Within binary-encounter-Bethe (BEB) theory on G0W0 levels//ωB97X-D3(BJ), gaseous InBr3(NCMe) (name: (acetonitrile)tribromoindium) (remark: not checked against measurements) is found to have a total ionization cross section at an incident electron energy of 100 eV of 22.3 Å², a total ionization cross section at an incident electron energy of 200 eV of 17.3 Å², a total ionization cross section at an incident electron energy of 500 eV of 10.1 Å² and a total ionization cross section at an incident electron energy of 1000 eV of 6.11 Å².